DFT results

r²SCAN+rVV10 predicts that a two-dimensional TiOBr2 monolayer with the NbOI2-type lattice (fixed-cell uniform switching path, s the path length in the coordinates of every atom) (remark: not checked against measurements) has an energy relative to the initial state at s = 0.06 Å of 4.8 meV per 8-atom cell, an energy relative to the initial state at s = 0.14 Å of 44.1 meV per 8-atom cell, an energy relative to the initial state at s = 0.22 Å of 92.3 meV per 8-atom cell, an energy relative to the initial state at s = 0.33 Å of 26.0 meV per 8-atom cell and an energy relative to the initial state at s = 0.44 Å of 1.9 meV per 8-atom cell.